{"compound": "GaAl2B2P4N", "space_group": "Imm2", "method": "r²SCAN", "GaAl₂B₂N₅–GaAl₂B₂P₅ mixing energy (Imm2 endmembers as reference) [meV atom⁻¹]": 159.0}